First-principles data

Calculations on AgTlAsCl (P3m1) (at 2 GPa) with rev-vdW-DF2 yield a lattice constant a of 4.341 Å, a lattice constant c of 6.925 Å, a density of 6.211 g/cm³, a mean distance to the nearest neighbour of 2.654 Å and a mean distance from the Ag site to its 3 nearest neighbours of 2.507 Å.
With DFT (PBE), we obtain for RuCoAl2 (Fm-3m) a lattice constant a of 5.868 Å, a density of 7.032 g/cm³ and a mean distance to the nearest neighbour of 2.541 Å.